DFT results

crystal, symmetry, system, theory, remark, surface energy per unit area [J/m²]
Rb2MgFeH6, P-3m1, "(11-20) surface, 6.0 Å film", DFT-HSE06, -, 0.3
Rh-Ni compound Rh2Ni3, Immm, "(001)-oriented surface, thickness t = 19.2 Å", PET-OMat-S (machine-learned potential), -, 2.1
Ti7Rh, Immm, "(100) surface, 6.1 Å film", DFT-r2SCAN, -, 2.1
Mg-Y-Sc compound MgY2Sc, P4mm, "(110)-oriented surface, thickness t = 14.9 Å", DFT-r2SCAN, -, 1.0
Na2HgSnSe4, I-4, "(100) surface, 6.7 Å film", AM05, doubtful: it includes the strain energy of another functional's geometry, 0.3
La2AlSi (lanthanum aluminum silicide), P2_1/m, "(100)-oriented surface, thickness t = 11.7 Å", OFR2, doubtful: it includes the strain energy of another functional's geometry, 1.1
Ni-Cu-Al compound Ni2Cu3Al3, P-62m, "(10-10)-oriented surface, thickness t = 16.8 Å", MS-B86bl, doubtful: it includes the strain energy of another functional's geometry, 2.0
Y-Co-Ni compound Y3Co2Ni, P4/mmm, "(110)-oriented surface, thickness t = 9.4 Å", PET-OMat-S (machine-learned potential), -, 1.1